DFT-PBEsol run on strontium nitride (R-3c) finished: calculated E_gap = 0.2 eV
DFT-r2SCAN run on Pt5Ag (Cmmm) finished: density of states within about 0.2 eV of the Fermi energy = 1.022 states/eV per atom